Simulation summary

Task: estimate the r²SCAN on HSE06 geometries result for Re at the Al position in sapphire (alumina) (charge +1, spin 3/2, about C3 symmetry, nucleus: Al with 6 O at 1.82 to 2.01 Å, 2.87 Å from the atom with the most spin, mean of 3 alike).
Answer: ²⁷Al quadrupolar coupling constant -2.59 MHz and net spin within the atom's Voronoi cell 0.004 electrons

Task: estimate the r²SCAN on HSE06 geometries result for a complex of Si at the Al position and Zr at the Al position in aluminum nitride (charge 0, spin 1, about C1 symmetry, nucleus: Al with 4 N at 1.83 to 1.90 Å, 3.21 Å from the atom with the most spin).
Answer: ²⁷Al quadrupolar coupling constant -3.93 MHz and net spin within the atom's Voronoi cell 0.016 electrons

Q: What does DD-PBE0 on HSE06 geometries give for a complex of Al at the Hf position and N at the O position in ordered Hf0.5Zr0.5O2 [No. 7] (polar orthorhombic phase, Hf and Zr in alternate (001) planes, charge +1, spin 1/2, on the O site with 2 Hf and 1 Zr at a mean 2.11 Å, about C1 symmetry, nucleus: Al with 4 O at 1.81 to 2.00 Å and 1 N at 1.93 Å, part of the defect, 1.93 Å from the atom with the most spin)?
A: The ²⁷Al quadrupolar coupling constant is -9.76 MHz and the net spin within the atom's Voronoi cell is -0.004 electrons.

Q: What does DD-PBE0 on HSE06 geometries give for a complex of Al at the Si position and B at the Si position in orthorhombic disilicon dinitride oxide [No. 36] (charge +1, spin 3/2, about C1 symmetry, nucleus: Al with 1 O at 1.67 Å and 3 N at 1.79 to 1.90 Å, part of the defect, 1.89 Å from the atom with the most spin)?
A: The ²⁷Al quadrupolar coupling constant is -10.6 MHz and the net spin within the atom's Voronoi cell is -0.003 electrons.